GGA-PBEsol run on triclinic Sn2Ge3Si3 [P1], P dopant on a Ge site (PGe) (site 2 of 6), 1 out of 12 finished: substitution energy E_sub = 0.30 eV